Simulation summary

| Formula | Method | Remark | Reaction energy relative to isolated adsorbed species, without coadsorbate interactions [eV] |
|---|---|---|---|
| surface reaction Ti(N(CH3)2)(NH)(ads) + H(ads) → Ti(NH)(ads) + HN(CH3)2(ads) on N/Ti-terminated TiN(100) | rev-vdW-DF2 | this method puts whole depositions too far uphill | 0.91 |